DFT-r2SCAN run on Al₂Au₈Sn (space group C2/m) finished: volume per atom = 18.0 Å³ per atom
DFT-r2SCAN run on CaGa₂Y (space group Fm-3m) finished: volume per atom = 23.3 Å³ per atom
r²SCAN+rVV10 run on Cl₄InNaPb (space group P2₁/m) finished: volume per atom = 28.6 Å³ per atom
DFT-r2SCAN run on AuGa₅Ru₄ (space group P4/mmm) finished: volume per atom = 14.1 Å³ per atom